First-principles data

| crystal | space group | system | functional | computed bandgap [eV] |
|---|---|---|---|---|
| Ta8Co | I4/mmm | (110) surface, 13.5 Å film | hybrid DFT (HSE06) | 0.00 |
| Ni3AuSn6 | C2/m | - | DFT (r2SCAN) | 0.00 |